Simulation summary

When Na2AgAl4Ge2 [I4/mmm] is calculated with r2SCAN, the net spin moment is 0.0 μ_B/atom.

When Ac2Cu2O5 [Ima2, #46] is calculated with r²SCAN+U (remark: the magnetic order is undecided), the net spin moment is 0.1 μ_B/atom.